First-principles data

Task: estimate the r²SCAN+rVV10 result for Au5Pd [P4/mmm].
Answer: energy of formation 0.0 eV per atom

Q: What does r²SCAN+rVV10 give for tetragonal tantalum digermanide (TaGe2) [I4/mmm]?
A: The energy of formation is -0.2 eV per atom.

Task: estimate the r²SCAN result for orthorhombic Ba3As2Si2 [Immm].
Answer: energy of formation -0.7 eV per atom

Task: estimate the RPA@r²SCAN result for orthorhombic Au-Cu compound Au2Cu [Cmmm].
Answer: energy of formation 0.0 eV per atom